formula; space group; functional; result
WVCu6Se8; F-43m, #216; DFT-r2SCAN; energy of formation -0.44 eV/atom
AuTe2I; Pmma, #51; r²SCAN+rVV10; "mean Bader basin volume (Au) 23.4 Å³; mean Bader basin volume (Te) 29.7 Å³; mean Bader basin volume (I) 41.1 Å³"
ZnRu4Nb3; I4/mmm, #139; DFT-r2SCAN; "shear modulus 96.9 GPa; Young's modulus 257 GPa; Poisson ratio 0.33; density 10.3 g/cm³; hydrostatic bulk modulus 245 GPa; universal anisotropy index 0.10"
RuNiP; F-43m, #216; DFT-r2SCAN; "colour CIELAB (L*) 79; colour CIELAB (a*) -2; colour CIELAB (b*) 10; colour CIELAB (C*) 10"
Co6NbTa; Pmm2, #25; DFT-r2SCAN; "nearest neighbours (Co–Co) 2.40 Å; nearest neighbours (Nb–Co) 2.54 Å; nearest neighbours (Ta–Co) 2.54 Å"
YTaRh2Sb2; Pmn21; DFT-r2SCAN; distance to the next valence band 0.08 eV
VAuSe2; P6_3/mmc, #194; DFT-r2SCAN; "field gradient Vzz (V) -3.22 ×10²¹ V/m²; field gradient's asymmetry (V) 0.97; quadrupole coupling size (V) 4.05 MHz; highest NQR line (V) 0.780 MHz; field gradient Vzz (Se) 11.6 ×10²¹ V/m²; field gradient's asymmetry (Se) 0.19"
Ga12Ir6Ba; R-3m, #166; DFT-r2SCAN; "plasma frequency 3.39 eV; rms Fermi velocity 5.15 ×10⁵ m/s; resistivity times mean free path 24.3 ×10⁻¹⁶ Ω m²; lowest plasma frequency 2.88 eV; highest plasma frequency 3.62 eV; resistivity times mean free path along best axis 22.2 ×10⁻¹⁶ Ω m²"